First-principles data

- Cr₂Ni₃Zn [P4/mmm, tetragonal]: vdW-DF2 (remark: doubtful) maximum atom-resolved spin moment 0.272 Bohr magnetons
- YPdSn [F4̄3m, cubic]: DFT (LDA) E_form -0.9 eV/atom
- GeSSe [P3m1, trigonal], -2% uniaxial strain along [11-20]: PBE+D3(BJ) average strain perpendicular to the loading direction 0.674 %
- LaBO3 [Pnma]: DFT-PBEsol lowest zone-centre optic mode frequency (negative when imaginary) 100.6 cm⁻¹
- double perovskite La₂CrFeO₆ [R3̄, rhombohedral], -1.5% uniaxial strain along [1-100]: DFT-PBEsol net magnetic moment μ 0.2 μB per atom
- KCa₄AsO₃ [P6̄m2, hexagonal]: revTPSS conduction-band effective mass 0.39 m0
- hcp Cd: PET-OMAD-S (machine-learned potential) (remark: without LO-TO splitting) ω_max(Γ) 102 cm⁻¹
- Hf2SnGeO8 [Cmmm], -0.5% biaxial strain in the (001) plane: DFT-PBEsol static dielectric constant κ 18
- YScGaN3 [P3m1]: DFT-HSE06 calculated bandgap 1.8 eV
- CrTiCN [R3m, rhombohedral]: DFT-PBE electronic density of states near the Fermi level (within about 0.2 eV) 0.637 states/eV per atom, mean magnitude of the group velocity on the Fermi surface 2.771 10⁵ m/s, spin polarization near the Fermi level 43.37 %, maximum atom-resolved spin moment 2.028 Bohr magnetons, Drude plasma energy ħω_p averaged over directions 4.915 eV, ħω_p,ab 4.721 eV
- Hf5FeSb2 [I4/mcm]: DFT-PBE net magnetic moment μ 0.0 μB per atom
- Mg₃Pb₅O₈ [Imm2, orthorhombic]: DFT-PBEsol conduction-band effective mass 0.57 m0
- K2NiF4-type Ba₂ZrS₄: HSE06@PBE calculated bandgap 1.7 eV
- MnSiCO [Cm, monoclinic]: DFT-PBE unit-cell parameter a 5.346 Å, b-axis lattice constant 3.145 Å, c-axis length 5.382 Å, calculated density 4.076 g cm⁻³, average nearest-neighbor distance ⟨dNN⟩ 1.858 Å, conventional-cell β 90.21 degrees
- Al₄AsPSb₂ [Pm, monoclinic], at 1.5 GPa: DFT-PBE unit-cell parameter a 5.841 Å, b-axis lattice constant 4.153 Å, c-axis length 8.336 Å, calculated density 3.755 g cm⁻³, average nearest-neighbor distance ⟨dNN⟩ 2.471 Å, shortest As–neighbor distance in the first coordination shell 2.460 Å
- Mo₂STe₃ [Imm2, orthorhombic], +1% biaxial strain in the (010) plane: optB88-vdW volume per atom 26 Å³/atom
- GeO₂ [Pnma, orthorhombic]: GLLB-SC conduction-band effective mass 0.43 m0
- GaSb [P-6m2]: rSCAN (remark: doubtful: it includes the strain energy of another functional's geometry) E_form 0.3 eV/atom [experimental value: GaSb (F-43m): formation enthalpy -41.84 kJ/mol (298 K)]
- rock-salt TiC [Fm-3m]: DFT-PBE (remark: without LO-TO splitting) ω_max(Γ) 512 cm⁻¹
- Al₆S₇ [P2₁/m, monoclinic]: DFT-HSE06 (remark: doubtful: the step to a band edge, which was taken from another method's bands, may not hold here) calculated bandgap 0.5 eV
- MoReSe₄ [P6̄m2, hexagonal]: rev-vdW-DF2 volume per atom 20 Å³/atom
- HfSnSi₂O₈ [I4̄m2, tetragonal], -3.6% biaxial strain in the (001) plane: DFT-PBE unit-cell parameter a 6.370 Å, c-axis length 6.216 Å, calculated density 6.337 g cm⁻³, average nearest-neighbor distance ⟨dNN⟩ 1.700 Å, shortest Si–neighbor distance in the first coordination shell 1.627 Å, maximum first-shell bond length around silicon 1.637 Å
- NaAuCl2 [P4/mmm]: revPBE E_form -0.8 eV/atom
- SrPbTi₂O₆ [I4̄2m, tetragonal]: DFT-PBEsol unit-cell parameter a 5.519 Å, c-axis length 7.849 Å, calculated density 6.760 g cm⁻³, average nearest-neighbor distance ⟨dNN⟩ 2.097 Å